Simulation summary

## tetragonal MgCs2SiTe4 (space group I-42m)
rMS-RPBEl results
energy of formation: -0.76 eV/atom

## cubic InNi4Gd (space group F-43m)
SevenNet-0 (machine-learned potential) results
remark: without LO-TO splitting
top optical phonon: 267 cm-1

## monoclinic Ga2Na2SSe3 (space group C2)
HISS results
bulk modulus: 35 GPa

## skippenite (Bi2Se2Te) (space group R-3m), +2.4% shear strain between [1-100] and [11-20]
GFN1-xTB (tight binding) results
energy relative to the unstrained cell: 0.910 meV/atom
shear stress: 0.455 GPa